[DFT (r2SCAN)] Ba5Sr2La6Mg16Au18Te13 [P4/mmm]: enthalpy of formation = -1.16 eV/atom
[SCAN] OV [#2]: enthalpy of formation = -2.15 eV/atom; vs measured: OV (face-centred cubic, Fm-3m): formation enthalpy -431.8 kJ/mol (298 K)
[DFT (r2SCAN)] SiP [I4/m]: enthalpy of formation = -0.15 eV/atom; vs measured: SiP (Cmc21): formation enthalpy -61.9 kJ/mol (298 K)
[r²SCAN+rVV10] BrCl4IPr2 [#6]: enthalpy of formation = -2.47 eV/atom